Calculated properties

Mg2LaPt2 (P2/m), Ca substituting for Mg, 1 in 12; HSE06 hybrid DFT (remark: doubtful: it includes the strain energy of another functional's geometry); substitution energy 0.84 eV
orthorhombic Ti5Ge2Si (Fmmm, No. 69), Si-site Bi, 1 out of 4; r2SCAN+SOC (remark: doubtful: it includes the strain energy of another functional's geometry); substitution energy 1.02 eV
Sc4AgCu2Zn (R-3m), Cd substituting for Cu, 1 in 8; r2SCAN+SOC; substitution energy -0.08 eV
SrB2S4 (Cc), N substituting for S (site 2 of 4), 1 in 24; r2SCAN meta-GGA; substitution energy 1.64 eV
monoclinic Ga6Al2N5P3 (Cm, No. 8), P-site As (site 3 of 3), 1 out of 6; DFT (PBEsol); substitution energy 0.75 eV
RbKAuSb (Amm2), Si substituting for Sb (10-fold site), 1 in 8; r2SCAN meta-GGA; substitution energy 1.80 eV
Fe2Pt9Au (P4/mmm), Pd substituting for Pt (site 3 of 4), 1 in 36; r2SCAN meta-GGA; substitution energy 0.11 eV
triclinic Pb7S2Te5 (P-1, No. 2), Pb-site Sb (next to 6 Te), 1 out of 14; r2SCAN+SOC (remark: doubtful: it includes the strain energy of another functional's geometry); substitution energy 0.98 eV